DFT results

[r2SCAN] orthorhombic zirconium zinc carbide (Zr6ZnC4) (space group Cmcm, #63): ⟨V_Bader⟩(Zr) = 13.8 Å³, ⟨V_Bader⟩(Zn) = 24.1 Å³, ⟨V_Bader⟩(C) = 15.1 Å³
[r2SCAN] rhombohedral magnesium indium tantalum oxide (Mg2InTaO6) (space group R3, #146): ⟨V_Bader⟩(Mg) = 4.7 Å³, ⟨V_Bader⟩(In) = 11.7 Å³, ⟨V_Bader⟩(Ta) = 9.1 Å³, ⟨V_Bader⟩(O) = 13.6 Å³
[r2SCAN] trigonal intermetallic Rh2PtGa2 (space group P-3m1, #164): ⟨V_Bader⟩(Rh) = 17.6 Å³, ⟨V_Bader⟩(Pt) = 19.5 Å³, ⟨V_Bader⟩(Ga) = 10.7 Å³
[r2SCAN+rVV10] orthorhombic potassium sodium chloride (KNa3Cl4) (space group Cmmm, #65): ⟨V_Bader⟩(K) = 19.2 Å³, ⟨V_Bader⟩(Na) = 9.5 Å³, ⟨V_Bader⟩(Cl) = 35.8 Å³
[r2SCAN] Ni2Si (space group P4/nmm): ⟨V_Bader⟩(Ni) = 11.3 Å³, ⟨V_Bader⟩(Si) = 11.1 Å³
[r2SCAN+U] trigonal zinc indium molybdenum fluoride (ZnInMoF6) (space group P312, #149): ⟨V_Bader⟩(Zn) = 8.8 Å³, ⟨V_Bader⟩(In) = 30.8 Å³, ⟨V_Bader⟩(Mo) = 13.3 Å³, ⟨V_Bader⟩(F) = 15.9 Å³
[r2SCAN] orthorhombic lanthanum cobalt nickel silicide (La2CoNiSi4) (space group Amm2, #38): ⟨V_Bader⟩(La) = 20.5 Å³, ⟨V_Bader⟩(Co) = 14.6 Å³, ⟨V_Bader⟩(Ni) = 14.8 Å³, ⟨V_Bader⟩(Si) = 18.3 Å³
[r2SCAN+U] triclinic potassium lithium neptunium chloride (KLiNp2Cl8) (space group P-1, #2): ⟨V_Bader⟩(K) = 21.1 Å³, ⟨V_Bader⟩(Li) = 4.2 Å³, ⟨V_Bader⟩(Np) = 21.6 Å³, ⟨V_Bader⟩(Cl) = 36.0 Å³